Calculated properties

| formula | case | theory | remark | result |
|---|---|---|---|---|
| the gas-phase reaction Al(Me-amd)(CH3)2 → AlH(CH3)2 + CH3NC(CH3)NCH2 | Me-amd: N,N'-dimethylacetamidinate | r2SCAN+rVV10//ωB97M-V | the same calculation in ωB97M-V missed its lab check on main-group barriers; the saddle lies below the separated products; a bond opens before this saddle, over an unknown barrier | activation enthalpy at 298 K (one step) 189.5 kJ/mol |
| gas-phase reaction MoH2Cp2 + cyclo[OSiH2OSiH2OSiH2] → MoH(OSiH2OSiH2OSiH3)Cp2 | second reactant: a molecular model of a siloxane ring of three Si; surface modeled: silica | r2SCAN-D4//ωB97X-D3(BJ) | not checked against measurements; part of the path wasn't followed, so the barrier may be higher | activation enthalpy at 298 K (from separated reactants, singlet path) 188.4 kJ/mol |
| vapor-phase ligand metathesis of MoF6 with SiCl4 giving MoClF5 and SiCl3F | - | PW6B95-D3(BJ)//ωB97X-D3(BJ) | not checked against measurements | activation enthalpy at 298 K (from separated reactants, singlet path) 108.2 kJ/mol |
| the gas-phase reaction SbH2(SMe) → SbH + MeSH | - | ωB97M-V//PBE0-D3(BJ) | not checked against measurements; the products need a change of spin | activation enthalpy at 298 K (one step) 158.7 kJ/mol; Gibbs energy of activation at 298 K and 1 bar (one step) 157 kJ/mol; Gibbs energy of activation at 500 K and 1 bar (one step) 156 kJ/mol; Gibbs energy of activation at 700 K and 1 bar (one step) 156 kJ/mol |
| the gas-phase ligand exchange MoO2Br2 + AlH3 → MoH(O)2Br + AlH2Br | - | CCSD(T)//ωB97X-D3(BJ) | not checked against measurements; the saddle lies below the separated products; its basis overbinds saddles with such heavy atoms, so the barrier is probably too low | activation enthalpy at 298 K (from separated reactants, singlet path) -65.4 kJ/mol |
| gas-phase reaction Zn(NEt2)2 → ZnH(NEt2) + EtN=CHMe | - | CCSD(T)//PBE0-D3(BJ) | not checked against measurements | activation enthalpy at 298 K (one step) 175.4 kJ/mol |
| the gas-phase reaction Hf(MeCp)2Me(OMe) + HF → Hf(MeCp)2F(OMe) + CH4 | - | ωB97M-V//PBE0-D3(BJ) | not checked against measurements; the barrier from the reactants' complex may be much higher | activation enthalpy at 298 K (one step, from separated reactants) 4.4 kJ/mol; Gibbs energy of activation at 298 K and 1 bar (one step, from separated reactants) 52 kJ/mol; Gibbs energy of activation at 500 K and 1 bar (one step, from separated reactants) 83 kJ/mol; Gibbs energy of activation at 700 K and 1 bar (one step, from separated reactants) 114 kJ/mol |
| the gas-phase ligand exchange WBr5 + Si2H6 → WHBr4 + SiH3SiH2Br | - | PBE0-D3(BJ)//ωB97X-D3(BJ) | not checked against measurements; strong spin-orbit coupling is left out | activation enthalpy at 298 K (from separated reactants, doublet path) 35.7 kJ/mol |
| silyl-transfer reaction TiCl4 + SiHCl3 → Ti(SiCl3)Cl3 + HCl in the gas phase | - | PBE0-D3(BJ)//ωB97X-D3(BJ) | not checked against measurements | activation enthalpy at 298 K (from separated reactants, singlet path) 178.0 kJ/mol |
| the gas-phase ligand exchange SiHCl3 + AlH3 → SiH2Cl2 + AlH2Cl | - | ωB97M-V//ωB97X-D3(BJ) | not checked against measurements | activation enthalpy at 298 K (from separated reactants, singlet path) 2.6 kJ/mol |
| gas-phase reaction Pt(MeCp)HMe2 → Pt(MeCp)Me + CH4 | - | ωB97M(2)//PBE0-D3(BJ) | not checked against measurements; the saddle lies below the separated products | activation enthalpy at 298 K (one step) 70.6 kJ/mol |
| gas-phase proton-transfer reaction SiH2Cl2 + (CH3)2NNH2 → SiH2ClNHN(CH3)2 + HCl | - | PBE0-D3(BJ)//ωB97X-D3(BJ) | the same calculation in ωB97M-V missed its lab check on activation energies; the saddle lies below the separated products | activation enthalpy at 298 K (from separated reactants, singlet path) 21.8 kJ/mol |
| gas-phase reaction MoCpMe(CO)3 + H2 → MoCpH(CO)3 + CH4 | - | r2SCAN-D4//PBE0-D3(BJ) | not checked against measurements; oxidative addition wasn't searched | activation enthalpy at 298 K (one step, from separated reactants) 181.0 kJ/mol |
| gas-phase reaction SiMe2(NMe2)2 + NH3 → SiMe(NH2)(NMe2)2 + CH4 | - | CCSD(T)//PBE0-D3(BJ) | not checked against measurements; the barrier from the reactants' complex may be much higher | activation enthalpy at 298 K (one step, from separated reactants) 220.7 kJ/mol |
| the gas-phase reaction NH3 + cyclo[OSiH2OSiH2OSiH2] → NH2SiH2OSiH2OSiH2OH | second reactant: a molecular model of a siloxane ring of three Si; surface modeled: silica | PBE0-D3(BJ)//ωB97X-D3(BJ) | not checked against measurements | activation enthalpy at 298 K (from separated reactants, singlet path) 102.8 kJ/mol |
| gas-phase reaction Rh(thd)(CO)2 + H2 → RhH(CO)2 + Hthd | thd: 2,2,6,6-tetramethyl-3,5-heptanedionato | PBE0-D3(BJ)//ωB97M-V | not checked against measurements; the saddle lies below the separated products; oxidative addition wasn't searched | activation enthalpy at 298 K (one step, from separated reactants) 110.3 kJ/mol |
| the gas-phase reaction WO2F2 + NH3 → WO2F(NH2) + HF | - | ωB97M(2)//PBE0-D3(BJ) | not checked against measurements; the saddle lies below the separated products; the barrier from the reactants' complex may be much higher | activation enthalpy at 298 K (one step, from separated reactants) 29.0 kJ/mol |
| gas-phase reaction cyclo[C(CH2CH3)(SiI3)CHCHCHCH] → cyclo[C(CHCH3)CHCHCHCH] + SiHI3 | - | ωB97M(2)//PBE0-D3(BJ) | the same calculation in ωB97M-V missed its lab check on main-group barriers | activation enthalpy at 298 K (one step) 300.8 kJ/mol |
| the gas-phase reaction SnEt4 + NH3 → SnEt3(NH2) + C2H6 | - | CCSD(T)//PBE0-D3(BJ) | not checked against measurements; the barrier from the reactants' complex may be much higher | activation enthalpy at 298 K (one step, from separated reactants) 175.2 kJ/mol |
| the gas-phase ligand exchange Al(CH3CH(CH3)O)(CH3)2 + Si2H6 → AlH(CH3)2 + CH3CH(CH3)OSiH2SiH3 | - | PW6B95-D3(BJ)//ωB97X-D3(BJ) | not checked against measurements; the saddle lies below the separated products | activation enthalpy at 298 K (from separated reactants, singlet path) -5.8 kJ/mol |
| gas-phase reaction B(NEtMe)3 → B(NHMe)(NEtMe)2 + C2H4 | - | ωB97M-V//PBE0-D3(BJ) | not checked against measurements | activation enthalpy at 298 K (one step) 290.0 kJ/mol; Gibbs energy of activation at 298 K and 1 bar (one step) 288 kJ/mol; Gibbs energy of activation at 500 K and 1 bar (one step) 287 kJ/mol; Gibbs energy of activation at 700 K and 1 bar (one step) 286 kJ/mol |
| the gas-phase protolysis AlF3 + HCl → AlClF2 + HF | - | CCSD(T)//ωB97X-D3(BJ) | the same calculation in ωB97M-V missed its lab check on activation energies; the saddle lies below the separated products | activation enthalpy at 298 K (from separated reactants, singlet path) -16.7 kJ/mol |
| the gas-phase abstraction HfF4 + CH3 → HfF3 + CH3F | - | CCSD(T)//ωB97X-D3(BJ) | the same calculation in ωB97M-V missed its lab check on activation energies; strong spin-orbit coupling is left out; its basis overbinds saddles with such heavy atoms, so the barrier is probably too low | activation enthalpy at 298 K (from separated reactants, doublet path) 226.4 kJ/mol |
| gas-phase reaction Zn(NEt2)2 + H2O → Zn(NEt2)(OH) + HNEt2 | - | r2SCAN-D4//PBE0-D3(BJ) | not checked against measurements; the saddle lies below the separated products; the reactants first form a complex; the barrier from the reactants' complex may be much higher | activation enthalpy at 298 K (one step, from separated reactants) -31.3 kJ/mol |
| the gas-phase reaction Zr(NMe2)4 + H2O → Zr(NMe2)3(OH) + HNMe2 | - | ωB97M(2)//PBE0-D3(BJ) | not checked against measurements; the reactants first form a complex; the barrier from the reactants' complex may be much higher | activation enthalpy at 298 K (one step, from separated reactants) -28.1 kJ/mol |
| the gas-phase reaction HF + SiH3OSiOSiH3 → SiHF(OSiH3)2 | second reactant: a molecular model of a twofold Si, which is a silylene; surface modeled: silica | r2SCAN-D4//ωB97X-D3(BJ) | not checked against measurements | activation enthalpy at 298 K (from separated reactants, singlet path) 30.0 kJ/mol |
| gas-phase reaction BMe2(iPr) → BHMe2 + propene | - | PBE0-D3(BJ) | the same calculation in ωB97M-V missed its lab check; the saddle lies below the separated products | activation enthalpy at 298 K (one step) 129.0 kJ/mol; activation entropy at 298 K and 1 bar (one step) -27 J/(mol K) |
| oxidative addition reaction Pt(CH3)2 + CH3CH2I → Pt(C2H5)(CH3)2I in the gas phase | - | PW6B95-D3(BJ)//ωB97X-D3(BJ) | the same calculation in ωB97M-V missed its lab check on activation energies; backside and radical paths weren't searched | activation enthalpy at 298 K (from separated reactants, singlet path) -19.6 kJ/mol |
| the gas-phase reaction Zn(NEtMe)2 + H2O → Zn(NEtMe)(OH) + HNEtMe | - | ωB97M(2)//PBE0-D3(BJ) | not checked against measurements; the saddle lies below the separated products; the reactants first form a complex; the barrier from the reactants' complex may be much higher | activation enthalpy at 298 K (one step, from separated reactants) -25.3 kJ/mol |
| oxidative addition reaction PtCl2(CO) + CH4 → PtH(CH3)Cl2(CO) in the gas phase | - | ωB97M-V//ωB97X-D3(BJ) | this method missed its lab check on activation energies | activation enthalpy at 298 K (from separated reactants, singlet path) 41.5 kJ/mol |
| gas-phase protolysis Ru(EtCp)(dmpd) + N2H4 → Ru(NH2NH)(EtCp) + Hdmpd | Hdmpd: 2,4-dimethyl-1,3-pentadiene, dmpd: 2,4-dimethylpentadienyl | PW6B95-D3(BJ)//ωB97X-D3(BJ) | the same calculation in ωB97M-V missed its lab check on activation energies; the saddle lies below the separated products | activation enthalpy at 298 K (from separated reactants, singlet path) 84.7 kJ/mol |
| the gas-phase ligand exchange SiHCl3 + Al(CH3)3 → SiHCl2CH3 + Al(CH3)2Cl | - | ωB97M-V//ωB97X-D3(BJ) | not checked against measurements | activation enthalpy at 298 K (from separated reactants, singlet path) 58.9 kJ/mol |